r2SCAN, against HSE06's band edges gives an interstitial gold atom in hafnon (HfSiO<sub>4</sub>) an E<sub>C</sub> − E<sub>D</sub> of 2.69 eV, an E<sub>A</sub> − E<sub>V</sub> of 4.55 eV and an ionisation energy of the defect's deepest level with respect to the closer band edge of 2.69 eV. r2SCAN+rVV10, against HSE06's band edges gives interstitial H in GaSiAs (Cmc21) an E<sub>C</sub> − E<sub>D</sub> of 0.81 eV, an E<sub>A</sub> − E<sub>V</sub> of 0.54 eV, an ionisation energy of the defect's deepest level with respect to the closer band edge of 0.54 eV and an E<sub>f</sub>(H_i⁺, E<sub>F</sub> = E<sub>VBM</sub>) of 1.29 eV. r2SCAN, against HSE06's band edges predicts that an arsenic-for-selenium substitution in monoclinic GaRbSe<sub>2</sub> (C2/c, No. 15) has an E<sub>C</sub> − E<sub>D</sub> of 2.47 eV, an E<sub>A</sub> − E<sub>V</sub> of 1.45 eV, an ionisation energy of the defect's deepest level with respect to the closer band edge of 1.39 eV and a classical carrier capture barrier ΔE<sub>b</sub> of 0.47 eV. a hydrogen-like model (on r2SCAN's band mass) gives interstitial H in YAsP4 (P21/m) (remark: a hydrogen-like estimate) an E<sub>C</sub> − E<sub>D</sub> of 0.04 eV and an ionisation energy of the defect's deepest level with respect to the closer band edge of 0.04 eV. r2SCAN+rVV10, against HSE06's band edges gives an interstitial hydrogen atom in orthorhombic Sc<sub>2</sub>ZnSe<sub>4</sub> (Pnma, No. 62) an E<sub>C</sub> − E<sub>D</sub> of 0.82 eV, an E<sub>A</sub> − E<sub>V</sub> of 1.23 eV, an ionisation energy of the defect's deepest level with respect to the closer band edge of 0.82 eV and an E<sub>f</sub>(H_i⁺, E<sub>F</sub> = E<sub>VBM</sub>) of 0.75 eV. a hydrogen-like model (on r2SCAN's band mass) predicts that an interstitial copper atom in 24R-SiC (remark: a hydrogen-like estimate) has an E<sub>C</sub> − E<sub>D</sub> of 0.07 eV and an ionisation energy of the defect's deepest level with respect to the closer band edge of 0.07 eV. r2SCAN, against HSE06's band edges predicts that interstitial K in Ga3Al5O12 (R3c) has an E<sub>C</sub> − E<sub>D</sub> of 0.91 eV and an ionisation energy of the defect's deepest level with respect to the closer band edge of 0.91 eV. a hydrogen-like model (on r2SCAN's band mass) predicts that an interstitial copper atom in trigonal AlSi<sub>4</sub>C<sub>4</sub>N (P3m1, No. 156) (remark: a hydrogen-like estimate) has an E<sub>C</sub> − E<sub>D</sub> of 0.05 eV and an ionisation energy of the defect's deepest level with respect to the closer band edge of 0.05 eV. r2SCAN, against HSE06's band edges predicts that Na on Li's site in LiAlSi2As4 (Pc) has an E<sub>C</sub> − E<sub>D</sub> of 1.71 eV and an ionisation energy of the defect's deepest level with respect to the closer band edge of 0.03 eV. a hydrogen-like model (on r2SCAN's band mass) predicts that interstitial H in Be2Si2C3 (P-4m2) (remark: a hydrogen-like estimate) has an E<sub>C</sub> − E<sub>D</sub> of 0.03 eV and an ionisation energy of the defect's deepest level with respect to the closer band edge of 0.03 eV. r2SCAN, against HSE06's band edges predicts that a hafnium-for-gallium substitution in monoclinic Al<sub>2</sub>GaZnSiN<sub>5</sub> (P2<sub>1</sub>, No. 4) has an E<sub>C</sub> − E<sub>D</sub> of 0.53 eV and an ionisation energy of the defect's deepest level with respect to the closer band edge of 0.53 eV. r2SCAN+rVV10, against HSE06's band edges gives an interstitial hydrogen atom in monoclinic SnPb<sub>2</sub>Ca<sub>3</sub>Te<sub>6</sub> (C2/m, No. 12) an E<sub>C</sub> − E<sub>D</sub> of 1.27 eV, an E<sub>A</sub> − E<sub>V</sub> of 0.53 eV, an ionisation energy of the defect's deepest level with respect to the closer band edge of 0.53 eV and an E<sub>f</sub>(H_i⁺, E<sub>F</sub> = E<sub>VBM</sub>) of 1.47 eV. r2SCAN+rVV10, against HSE06's band edges gives interstitial H in cotunnite-type SnCl2 (Pnma) an E<sub>C</sub> − E<sub>D</sub> of 1.95 eV, an E<sub>A</sub> − E<sub>V</sub> of 1.96 eV and an ionisation energy of the defect's deepest level with respect to the closer band edge of 1.95 eV. r2SCAN, against HSE06's band edges predicts that interstitial Cu in thortveitite (Sc2Si2O7) (C2/m) has an E<sub>C</sub> − E<sub>D</sub> of 1.28 eV, an E<sub>A</sub> − E<sub>V</sub> of 5.10 eV and an ionisation energy of the defect's deepest level with respect to the closer band edge of 1.59 eV. r2SCAN, against HSE06's band edges gives interstitial H in KIrS2 (P-3m1) an E<sub>C</sub> − E<sub>D</sub> of 1.18 eV, an E<sub>A</sub> − E<sub>V</sub> of 1.27 eV and an ionisation energy of the defect's deepest level with respect to the closer band edge of 1.18 eV. r2SCAN+rVV10, against HSE06's band edges gives an antimony-for-iodine substitution in monoclinic GaInMg<sub>2</sub>I<sub>6</sub> (P2<sub>1</sub>/m, No. 11) an E<sub>C</sub> − E<sub>D</sub> of 2.08 eV, an E<sub>A</sub> − E<sub>V</sub> of 1.17 eV and an ionisation energy of the defect's deepest level with respect to the closer band edge of 1.17 eV. r2SCAN, against HSE06's band edges predicts that interstitial Cl in kyanite (Al2SiO5) (P-1) has an E<sub>C</sub> − E<sub>D</sub> of 3.91 eV, an E<sub>A</sub> − E<sub>V</sub> of 3.79 eV and an ionisation energy of the defect's deepest level with respect to the closer band edge of 3.79 eV. r2SCAN, against HSE06's band edges gives an interstitial fluorine atom in monoclinic Zn<sub>2</sub>Mg<sub>5</sub>O<sub>7</sub> (C2/m, No. 12) an E<sub>C</sub> − E<sub>D</sub> of 2.24 eV, an E<sub>A</sub> − E<sub>V</sub> of 2.37 eV and an ionisation energy of the defect's deepest level with respect to the closer band edge of 2.24 eV. r2SCAN, against HSE06's band edges predicts that an interstitial hydrogen atom in wurtzite BAs has an E<sub>C</sub> − E<sub>D</sub> of 1.49 eV, an E<sub>A</sub> − E<sub>V</sub> of 0.53 eV, an ionisation energy of the defect's deepest level with respect to the closer band edge of 0.53 eV and an E<sub>f</sub>(H_i⁺, E<sub>F</sub> = E<sub>VBM</sub>) of 2.71 eV. r2SCAN, against HSE06's band edges gives an interstitial copper atom in C-type AlP<sub>3</sub>O<sub>9</sub> an E<sub>C</sub> − E<sub>D</sub> of 2.74 eV, an E<sub>A</sub> − E<sub>V</sub> of 5.24 eV and an ionisation energy of the defect's deepest level with respect to the closer band edge of 2.74 eV. r2SCAN, against HSE06's band edges gives an interstitial hydrogen atom in chalcopyrite CdSiAs<sub>2</sub> (I-42d, No. 122) an E<sub>C</sub> − E<sub>D</sub> of 0.56 eV, an E<sub>A</sub> − E<sub>V</sub> of 0.87 eV, an ionisation energy of the defect's deepest level with respect to the closer band edge of 0.56 eV and an E<sub>f</sub>(H_i⁺) at the VBM referenced to H<sub>2</sub>(g) of 0.95 eV. r2SCAN, against HSE06's band edges predicts that a silver-for-strontium substitution in rhombohedral Sr<sub>3</sub>Sb<sub>2</sub>O<sub>6</sub> (R-3, No. 148) has an E<sub>C</sub> − E<sub>D</sub> of 2.67 eV, a silver acceptor binding energy relative to the top of the valence band of 1.37 eV and an ionisation energy of the defect's deepest level with respect to the closer band edge of 1.37 eV. r2SCAN+rVV10, against HSE06's band edges gives S on Cl's site in HfW3Cl10 (C2/m) an E<sub>C</sub> − E<sub>D</sub> of 3.75 eV, an E<sub>A</sub> − E<sub>V</sub> of 1.45 eV, an ionisation energy of the defect's deepest level with respect to the closer band edge of 1.45 eV, a photon energy at the acceptor emission maximum of 2.14 eV and a classical carrier capture barrier ΔE<sub>b</sub> of 2.80 eV. r2SCAN, against HSE06's band edges gives an aluminum-for-titanium substitution in monoclinic Ti<sub>2</sub>TlCsO<sub>5</sub> (P2<sub>1</sub>/c, No. 14) an E<sub>C</sub> − E<sub>D</sub> of 3.20 eV, an E<sub>A</sub> − E<sub>V</sub> of 1.44 eV and an ionisation energy of the defect's deepest level with respect to the closer band edge of 1.44 eV.